tetragonal LaNaOSe (P4/nmm) by optB88-vdW (remark: without LO-TO splitting) -> top zone-centre optical mode 450 cm-1
orthorhombic SrMg2Ti2O7 (Imm2) by AK13 -> direction-averaged optical dielectric constant 4.485, n_∞ (orientational average) 2.118